{"formula": "Ga-for-Ni substitution in amorphous Ni55W45", "case": "unweighted average over sites", "xc": "DFT-r2SCAN", "remark": "this method missed its lab check; a learned potential made the glass; some hops end in hardly any well; only 2 sites gave a value; sites were chosen for an easy hop of the host's atom", "activation energy of the vacancy hop relative to Ni's own (barrier difference less binding) [eV]": -0.21}